Computed values

| Formula | Space group | Method | D_calc [g/cm3] | Energy relative to competing phases [meV/atom] | Cohesive energy [eV atom⁻¹] | Total density of states (TDOS) at EF [per eV per atom] |
|---|---|---|---|---|---|---|
| Ti3N4 | Pm-3m, no. 221 | r2SCAN+rVV10 | 4.69 | 286 | 6.34 | 0.34 |